| Formula | Space group | System | Method | Remark | Result |
|---|---|---|---|---|---|
| monoclinic BaSiSe3 | #12 | - | DFT (PBEsol) | doubtful | electron effective mass 0.71 m0 |
| monoclinic Ga2CuAg2 | #12 | - | RPA@r2SCAN | doubtful: it includes the strain energy of another functional's geometry | heat of formation 0.0 eV/atom |
| monoclinic strontium orthovanadate | #5 | - | HSE06+BSE | - | EB of the lowest-lying direct exciton 1.910 eV; EX (lowest bright state) 3.890 eV; real part of the complex refractive index at 589 nm with excitonic effects 2.001 |
| Zr3NbMg2C2 | P-3m1 | P3m1 order with 0% unlike pairs | HSE06 hybrid DFT | doubtful: it includes the strain energy of another functional's geometry | ΔE relative to the P3m1 ordered structure (17% unlike pairs) -1.488 meV per atom |